DFT results

Crystal	System	Theory	Remark	d_min of the H atom (bond to Al, q = +1) [Å]	IAO-based partial atomic charge on H at total charge +1 [e]
O vacancy with added H near the amorphous HfO2/amorphous Al2O3 interface	0.1 Å into the amorphous Al2O3 from interface 1	HSE06	one site in one model	1.722	-0.29